At the DFT-r2SCAN level, intermetallic LiCaSn (#187) shows an a-axis resistivity at 300 K of 52 μΩ·cm and a ρ_c(300 K) of 58 μΩ·cm.